{"formula": "NbMoN2", "sg": "P63/mmc", "xc": "DFT-r2SCAN", "theoretical bandgap energy [eV]": 0.00}
{"formula": "In2AlBr6", "sg": "P-4, no. 81", "xc": "DFT-HSE06", "theoretical bandgap energy [eV]": 3.14}
{"formula": "CsKAgSb", "sg": "P21/m, no. 11", "xc": "r2SCAN+rVV10", "theoretical bandgap energy [eV]": 1.24}
{"formula": "ordered Sr0.75Ca0.25O", "sg": "Pm-3m, no. 221", "xc": "DFT-HSE06", "theoretical bandgap energy [eV]": 4.86}
{"formula": "BaAl2Te4", "sg": "P4/nbm", "xc": "DFT-r2SCAN", "theoretical bandgap energy [eV]": 2.02}
{"formula": "VN2Br2", "sg": "Immm", "xc": "r2SCAN+rVV10", "theoretical bandgap energy [eV]": 1.17}
{"formula": "CsIrS2", "sg": "R-3m, no. 166", "xc": "DD-r2SCANH with spin-orbit coupling", "theoretical bandgap energy [eV]": 2.29}
{"formula": "LaB3O6", "sg": "P21, no. 4", "xc": "DFT-HSE06", "theoretical bandgap energy [eV]": 7.22}